First-principles data

When Ni substituting for Co (site 3 of 3) in Mn2Fe9Co5 (P4/mmm) (1 in 10) is calculated with MACE-MPA-0 (machine-learned potential), the substitution energy is 0.3 eV. We ran DFT (r2SCAN) on a Mg-on-Ti substitution (Mg$_{Ti}$) in monoclinic Al$_8$Mo$_2$Ti (Cm, No. 8) (1/5 substitution) and found that its substitution energy is 1.6 eV. We ran MACE-MPA-0 (machine-learned potential) on a Co-on-Ni substitution (Co$_{Ni}$) in tetragonal NiTbBC (P4/nmm, No. 129) (1/8 substitution) and found that its substitution energy is 0.3 eV. When a Cu-on-Zn substitution (Cu$_{Zn}$) (site 1 of 2) in trigonal ordered Cd$_{0.75}$Zn$_{0.25}$S (P3m1, No. 156) (1/6 substitution) is calculated with DFT (PBEsol), the substitution energy is 1.8 eV. When Ti substituting for Al (next to 1 N) in Al6C3N2 (R-3m) (1 in 24) is calculated with DFT (PBEsol) (remark: doubtful), the substitution energy is 0.0 eV. When a Sc-on-Nb substitution (Sc$_{Nb}$) (site 1 of 2) in β-NbBiO$_4$ (1/4 substitution) is calculated with optB88-vdW (remark: doubtful: it includes the strain energy of another functional's geometry), the substitution energy is 1.1 eV. We ran DFT (PBEsol) on a Sn-on-Cu substitution (Sn$_{Cu}$) in cubic Cu$_3$N (Pm-3m, No. 221) (1/24 substitution) (remark: doubtful) and found that its substitution energy is 0.5 eV. We ran DFT (PBEsol) on Sb-site Ge (site 4 of 6) in a sheet of Sb₂SSeTe (1 in 18) and found that its substitution energy is 0.4 eV. When Sn substituting for P (next to 3 Al and 1 Ga) in Ga5Al3N6P2 (Cm) (1 in 4) is calculated with DFT (r2SCAN), the substitution energy is 4.7 eV. When a Sn-on-Al substitution (Sn$_{Al}$) in hexagonal Al$_3$NiIr$_2$Ti$_3$ (P-62m, No. 189) (1/9 substitution) is calculated with hybrid DFT (HSE06), the substitution energy is 0.7 eV. When Ta substituting for Y in Y2PTe (P63/mmc) (1 in 16) is calculated with hybrid DFT (HSE06) (remark: doubtful: it includes the strain energy of another functional's geometry), the substitution energy is 3.3 eV. When a Bi-on-Pb substitution (Bi$_{Pb}$) in rhombohedral PbLa$_3$C (R-3m, No. 166) (1/7 substitution) is calculated with DFT (PBEsol), the substitution energy is -0.5 eV. We ran DFT (PBEsol) on Sn substituting for Te in Ga2Se2Te (I41md) (1 in 8) and found that its substitution energy is 1.5 eV. When Mn substituting for Hf in Hf2Ni3Cu4 (C2/m) (1 in 8) is calculated with r2SCAN+rVV10 (remark: doubtful: it includes the strain energy of another functional's geometry), the substitution energy is 1.3 eV. When Cl substituting for S (2-fold site) in a sheet of Sn2S3 (1 in 18) is calculated with hybrid DFT (HSE06) (remark: doubtful: it includes the strain energy of another functional's geometry), the substitution energy is -0.2 eV. We ran r2SCAN+D3(BJ) on a Se-on-N substitution (Se$_{N}$) in rhombohedral Nb$_5$C$_4$N (R-3m, No. 166) (1/4 substitution) (remark: doubtful: it includes the strain energy of another functional's geometry) and found that its substitution energy is 3.0 eV. When a Nb-on-Zr substitution (Nb$_{Zr}$) in hexagonal Zn$_3$Zr (P6$_3$/mmc, No. 194) (1/6 substitution) is calculated with DFT (PBEsol), the substitution energy is 0.9 eV. We ran hybrid DFT (HSE06) on a Si-on-P substitution (Si$_{P}$) (site 2 of 2) in triclinic Al$_3$NPAs (P1, No. 1) (1/8 substitution) (remark: doubtful: it includes the strain energy of another functional's geometry) and found that its substitution energy is 2.7 eV. When an O-on-N substitution (O$_{N}$) (site 5 of 5) in rhombohedral ordered In$_{0.8}$Ga$_{0.2}$N (R3m, No. 160) (1/15 substitution) is calculated with DFT (PBEsol), the substitution energy is -2.3 eV. When a P-on-Se substitution (P$_{Se}$) (site 1 of 3) in rhombohedral La$_8$Ge$_3$Se$_5$ (R-3m, No. 166) (1/10 substitution) is calculated with hybrid DFT (HSE06), the substitution energy is 0.9 eV. We ran rMS-RPBEl on a Cu-on-Zn substitution (Cu$_{Zn}$) (site 2 of 2) in orthorhombic ordered Mg$_{0.25}$Zn$_{0.75}$Te (Amm2, No. 38) (1/12 substitution) (remark: doubtful: it includes the strain energy of another functional's geometry) and found that its substitution energy is 1.3 eV. When a Pt-on-Ni substitution (Pt$_{Ni}$) (5-fold site) in orthorhombic Ni$_3$CuSr$_2$Sb$_4$ (C222, No. 21) (1/9 substitution) is calculated with DFT-LDA (remark: doubtful: it includes the strain energy of another functional's geometry), the substitution energy is -0.5 eV. When Mn substituting for Se (3-fold site) in Bi2Se3O10 (C2/c) (1 in 6) is calculated with DFT (PBEsol), the substitution energy is -1.5 eV. When an As-on-Se substitution (As$_{Se}$) (next to 4 Zn) in orthorhombic Zn$_2$MgSSe$_2$ (Imm2, No. 44) (1/10 substitution) is calculated with DFT-LDA (remark: doubtful: it includes the strain energy of another functional's geometry), the substitution energy is 2.3 eV. When a B-on-N substitution (B$_{N}$) (next to 6 Nb) in hexagonal Nb$_3$ZrN$_4$ (P-6m2, No. 187) (1/16 substitution) is calculated with PET-MAD-S 1.6 (machine-learned potential), the substitution energy is 1.6 eV. We ran DFT-LDA on a Se-on-S substitution (Se$_{S}$) in monoclinic ZnY$_6$Te$_3$S$_2$ (C2/m, No. 12) (1/6 substitution) (remark: doubtful: it includes the strain energy of another functional's geometry) and found that its substitution energy is 0.7 eV. We ran SevenNet-l3i5 (machine-learned potential) on a Hg-on-In substitution (Hg$_{In}$) in cubic InPd$_7$ (Fm-3m, No. 225) (1/4 substitution) and found that its substitution energy is 1.5 eV. We ran DFT (PBEsol) on a Se-on-S substitution (Se$_{S}$) in tetragonal AgPd$_3$S$_4$ (P4$_2$/m, No. 84) (1/16 substitution) and found that its substitution energy is 0.2 eV. We ran DFT (r2SCAN) on a Rh-on-Ga substitution (Rh$_{Ga}$) (6-fold site) in β-Ga$_2$O$_3$ (1/12 substitution) and found that its substitution energy is 3.1 eV. We ran SG4 on a Sb-on-Ge substitution (Sb$_{Ge}$) (site 1 of 5) in monoclinic Ge$_5$Si$_7$ (Pm, No. 6) (1/10 substitution) (remark: doubtful: it includes the strain energy of another functional's geometry) and found that its substitution energy is 0.9 eV. When a Bi-on-S substitution (Bi$_{S}$) (site 1 of 4) in monoclinic ordered Cd$_{0.5}$Hg$_{0.5}$S$_{0.5}$Se$_{0.5}$ (Cm, No. 8) (1/8 substitution) is calculated with DFT (PBEsol), the substitution energy is 2.0 eV. We ran PET-OMat-S (machine-learned potential) on a Fe-on-Pd substitution (Fe$_{Pd}$) in cubic InPd$_3$ (Pm-3m, No. 221) (1/24 substitution) and found that its substitution energy is 0.6 eV.